Computed values

* ordered AlAs0.5P0.5 (P-4m2): LDA mixing enthalpy with respect to F-43m AlP and F-43m AlAs 6.589 meV atom⁻¹